Computed values

zero-bias MIM junction of FE Hf0.5Zr0.5O2(001) (Pca2_1) with Mo(110) on both sides, 8 cation planes thick, ordered alloy, bcc Mo strained to fit the film, abrupt single-domain model, polarization counted from cubic fluorite, with 1/6 O removed for each outermost cation at its top interface, polarized toward the top interface; r2SCAN+rVV10 (remark: not checked against measurements); polarisation perpendicular to the film for its central atomic structure at E = 0, relative to Fm-3m fluorite: 54.4 μC/cm2; electric displacement field (D) at the film midplane: 54.1 μC/cm2; through-thickness strain in the middle of the film relative to bulk strained to the same in-plane lattice: -0.1 %; average out-of-plane polar cation–anion displacement in the bulk: 0.29 Å